Simulation summary

At the HSE06 hybrid DFT level, the phosphorus-oxygen pair ($\mathrm{P_{Ge}}$–$\mathrm{O_{i}}$) in diamond-cubic Ge (at the measured lattice, charge +1, Cs symmetry, local vibrational mode: the 3rd highest of 4) shows a vibrational wavenumber in the harmonic approximation using a cell with 64 sites and a single k point of 389 1/cm.
According to HISS, oxygen vacancy in amorphous indium–antimony oxide (In:Sb atomic ratio 5:1) (mean over sites) (remark: a learned potential made the glass; leaves out levels buried in the valence band, so may be too shallow; some of its traps are shallow in r2SCAN, and may ionise in a larger cell) has a position of the filled Kohn-Sham defect state relative to the CBM, q = 0 of -1.49 eV.
According to rev-vdW-DF2, Al(C2H5) adsorbed on Al/Cu-terminated η2-CuAl(001) (axes b < c < a) has a Bader charge on the adsorbate (net) of 0.46 e, an adsorption-induced work function change at a coverage of one adsorbate per 1.23 nm² of 0.20 eV and a highest-frequency harmonic mode of the adsorbate of 2983 1/cm.
According to r2SCAN meta-GGA, Mn-for-Si substitution at the (131) twin boundary of C54-TiSi$_2$ (1.37 solute atoms per nm², with a the shortest axis and c the longest) has a d$_{min}$(Mn-Si) of 2.50 angstrom, a d$_{min}$(Mn-Ti) of 2.73 angstrom, a Bader charge of the Mn solute of 0.32 e, a Δδ$_n$ (normal expansion, relative to clean GB) of 0.07 angstrom and a manganese solute magnetic moment of 3.38 Bohr magnetons.
At the HSE06 hybrid DFT level, a Si vacancy near the interface of SiO2 on 4H-SiC(11-20) (0.7 Å into the 4H-SiC from interface 1, at a site bonded to 3 C + 1 O) (remark: one site in one model; the defect moves or rebonds away from this site; includes a wider rearrangement of the stack; this method missed its lab check) shows a vertical +2-to-+1 level measured from the valence band maximum of 4H-SiC of 1.99 eV, an ionic relaxation energy in charge state +1 after a vertical transition from charge state +2 of 0.56 eV, a vertical +1-to-+2 level measured from the valence band maximum of 4H-SiC of 0.87 eV, an ionic relaxation energy in charge state +2 after a vertical transition from charge state +1 of 0.57 eV and a ΔQ (+2/+1) of 1.0 amu^½ Å.
According to PBEsol on HSE06 geometries, zinc replacing aluminum in w-AlN (charge 0, spin 1/2, about C3v symmetry, nucleus: Al with 4 N at 1.85 to 1.91 Å, 3.76 Å from the atom with the most spin, mean of 6 alike) (remark: the isotropic part lacks core polarization) has a ²⁷Al isotropic hyperfine coupling constant of -2.53 MHz and a ²⁷Al anisotropic hyperfine constant b (A∥ = a + 2b) of 0.21 MHz.
According to r2SCAN meta-GGA, Bi on Si's site in ZrSiO4 (space group I41/amd) has a number of unpaired electrons in the +1 charge state of 0.0, a number of unpaired electrons in the 0 charge state of 1, a number of unpaired electrons in the -1 charge state of 0.0 and a Bi local moment for q = 0 (PAW sphere) of 0.20 Bohr magnetons.
According to rev-vdW-DF2//r²SCAN+rVV10, the reaction I(g) → I(surface) on I/Al(100) with 9.4 I atoms nm⁻² adsorbed on the originally clean surface (1.27 nm² cell) (remark: r2SCAN+rVV10 missed its lab check; a rebuilt layer, which a real surface needn't reach) has a cumulative average reaction energy up to this coverage, starting from zero of -2.47 eV.
At the rev-vdW-DF2 level, F at the S position paired with a vacancy of S across the layer in a free-standing 2H-WS$_2$ monolayer shows a favored charge state with the Fermi energy at the gap centre of 0.00 e.
At the DFT (PBEsol) level, a (100) superlattice of anatase TiO2 and SiO2 (2 and 1 cation planes in turn, stress-free, space group P1, the ideal anatase cell's axes) (remark: the same calculation in r2SCAN+rVV10 missed its lab check) shows an a-axis soft-mode frequency of 108 1/cm, a soft-mode frequency ω$_s$ in the b direction of 145 1/cm, a soft-mode frequency along the c axis of 317 1/cm, a fraction of the a-axis ionic permittivity due to the soft mode of 0.11, a fraction of the b-axis ionic permittivity due to the soft mode of 0.17 and a c-axis soft-mode contribution normalized to the c-axis ionic dielectric constant of 0.08.
According to B2GP-PLYP-D3(BJ)//ωB97X-D3(BJ), the gas-phase dissociative ionization e⁻ + Se(SMe)2 → Se(SMe) + SMe⁺ (rearranged) + 2 e⁻ (remark: not checked against measurements) has a thermochemical threshold at 0 K of 9.99 eV.
According to PBE0-D3(BJ)//ωB97X-D3(BJ), the gas-phase dissociative ionization e⁻ + Y(NMe2)3 → Y(NMe2)2 + NMe2⁺ (rearranged) + 2 e⁻ (remark: not checked against measurements) has a thermochemical threshold at 0 K of 9.23 eV.